DFT results

Compound & Space group & System & Theory & Remark & Result \\
\hline
AgO$_4$I & #121 & +1% equibiaxial strain in (001) & PBE+D3(BJ) & - & total energy per atom referenced to zero strain 0.465 meV atom⁻¹; mean in-plane stress σ$_∥$ (positive = tensile) 0.611 GPa \\
ordered Al$_{0.5}$Ga$_{1.5}$O$_3$ & #8 & -1% equibiaxial strain in (010) & GFN1-xTB (tight binding) & - & total energy per atom referenced to zero strain 1.747 meV atom⁻¹; mean in-plane stress σ$_∥$ (positive = tensile) -2.568 GPa \\
TiTa$_3$NbC$_5$ & #160 & +0.75% equibiaxial strain in (10$\bar{1}$0) & SevenNet-l3i5 (machine-learned potential) & - & total energy per atom referenced to zero strain 1.974 meV atom⁻¹; mean in-plane stress σ$_∥$ (positive = tensile) 3.775 GPa \\
ordered Ge$_{0.1}$Si$_{0.9}$ & #160 & -1.5% equibiaxial strain in (0001) & PET-OMAD-S (machine-learned potential) & - & total energy per atom referenced to zero strain 5.493 meV atom⁻¹; mean in-plane stress σ$_∥$ (positive = tensile) -2.952 GPa \\
Na$_2$LiSbO$_4$ & #187 & +1% equibiaxial strain in (0001) & MACE-MPA-0 (machine-learned potential) & - & total energy per atom referenced to zero strain 1.338 meV atom⁻¹; mean in-plane stress σ$_∥$ (positive = tensile) 1.556 GPa \\
beta-silicon nitride & - & (0001) biaxial strain, ε$_∥$ = -2.4%, ε$_⊥$ = 0 & GGA-PBE & doubtful: it includes the strain energy of another functional's geometry & total energy per atom referenced to zero strain 54.08 meV atom⁻¹ \\
hafnium orthosilicate & #166 & -1.5% equibiaxial strain in (0001) & GGA-PBE & - & total energy per atom referenced to zero strain 4.651 meV atom⁻¹; mean in-plane stress σ$_∥$ (positive = tensile) -2.024 GPa \\
1T-tin(IV) selenide & #164 & shear strain of +5.4% between the [1$\bar{1}$00] and [0001] directions & PBEsol+D3 & - & total energy per atom referenced to zero strain 2.129 meV atom⁻¹; tangential stress 0.473 GPa \\
SnGeSi$_2$O$_8$ & #44 & +2% equibiaxial strain in (001) & rigid-ion Morse (force field) & - & total energy per atom referenced to zero strain 9.601 meV atom⁻¹; mean in-plane stress σ$_∥$ (positive = tensile) 7.750 GPa \\
GeSi$_2$O$_6$ & #21 & +2.25% equibiaxial strain in (001) & GGA-PBE & - & total energy per atom referenced to zero strain 5.331 meV atom⁻¹; mean in-plane stress σ$_∥$ (positive = tensile) 2.638 GPa \\
stannite Cu2HgSnSe4 & I-42m & +1.5% uniaxial strain along [001] & GGA-PBEsol & - & total energy per atom referenced to zero strain 0.518 meV atom⁻¹ \\
SnSi$_{11}$ & #8 & (001) biaxial strain, ε$_∥$ = +3%, ε$_⊥$ = 0 & SevenNet-l3i5 (machine-learned potential) & - & total energy per atom referenced to zero strain 20.67 meV atom⁻¹; mean in-plane stress σ$_∥$ (positive = tensile) 4.783 GPa \\
ordered MgS$_{0.5}$Te$_{0.5}$ & #156 & (11$\bar{2}$0) biaxial strain, ε$_∥$ = +2%, ε$_⊥$ = 0 & GGA-PBE & - & total energy per atom referenced to zero strain 6.205 meV atom⁻¹; mean in-plane stress σ$_∥$ (positive = tensile) 1.666 GPa \\
Hf$_2$SnSiO$_8$ & #2 & +0.5% equibiaxial strain in (010) & GGA-PBE & doubtful: it includes the strain energy of another functional's geometry & total energy per atom referenced to zero strain -2.565 meV atom⁻¹ \\
sodium hydride & #225 & (001) biaxial strain, ε$_∥$ = +2%, ε$_⊥$ = 0 & r²SCAN & - & total energy per atom referenced to zero strain 1.075 meV atom⁻¹; mean in-plane stress σ$_∥$ (positive = tensile) 1.121 GPa \\
MnFeCoNi & #10 & -2.25% equibiaxial strain in (001) & GGA-PBE & doubtful & total energy per atom referenced to zero strain 9.598 meV atom⁻¹ \\